Computed values

BiZrIrO6 (space group No. 163) | DFT (r2SCAN) | occupation n_6s per Bi atom 1.8 | occupied Bi 6s band centre relative to EF -9.06 eV | occupation n_6p per Bi atom 1.2 | occupied Bi 6p band centre relative to EF -5.03 eV | occupation n_4d per Zr atom 1.7 | occupied Zr 4d band centre relative to EF -4.68 eV
C9H12N4O3 (space group No. 2) | r2SCAN+rVV10 | occupation n_2p per N atom 3.6 | occupied N 2p band center relative to the valence band maximum -5.57 eV